DFT results

Formula & System & Functional & Remark & Y 3d5/2 core ionization energy (relative to the vacuum level of the surface with no adsorbate, calibrated using one experimental peak) [eV] \\
\hline
hydroxylated bixbyite Y2O3(111), with 3.1 bridging OH per nm² & surface Y atom (bonded to 5 O, and to O of the adsorbate; 1.5 Å below the adsorbate-free surface's top heavy atom) beside reacted acetylacetone (enol) (split into C5H7O2 (on Y) and H (on O)), coverage 0.52 per nm² & r²SCAN ΔSCF on r²SCAN+rVV10 geometries & its lab check passed, but had no case like this; its calibration, in a metal, may not carry over; other products may be lower; less sure for a transition metal in a compound & 160.33 \\